Compound & Symmetry & Theory & Lattice constant a [Å] & Lattice constant c [Å] & Density [g/cm³] & Mean distance to the nearest neighbour [Å] & Shortest distance between two atoms [Å] \\
\hline
ordered Cd0.2Hg0.8Te & I-4m2 & DFT (r2SCAN) & 4.664 & 32.69 & 7.254 & 2.846 & 2.842 \\